Crystal; Space group; System; Theory; Remark; Result
tetragonal ordered Si0.25Ge0.75O2; P-4; -1.2% biaxial strain in the (001) plane; MACE-MPA-0 (machine-learned potential); without LO-TO splitting; highest Γ-point phonon frequency 988 cm-1
VAsO5; P4/nmm; on the lattice of VPO5; rVV10; -; lowest optical phonon frequency at Γ (imaginary shown as negative) -149.2 cm-1
rhombohedral WNb3O6; R3; -; r²SCAN; -; near-Fermi-level density of states (DOS, window half-width ≈ 0.4 eV) 0.613 states/eV per atom
cubic SnLa3O; Pm-3m; -1.6% biaxial strain in the (001) plane; r²SCAN; -; "near-Fermi-level density of states (DOS, window half-width ≈ 0.2 eV) 0.930 states/eV per atom; energy difference ΔE with respect to the unstrained lattice 6.386 meV per atom; mean in-plane normal stress in the tension-positive convention -2.553 GPa"